DFT results

Calculations on BaBO2(OH) (P21/c, No. 14) with r2SCAN, of the electrons alone, at long wavelengths yield an index of refraction (n) of 1.726 and a birefringence Δn of 0.132.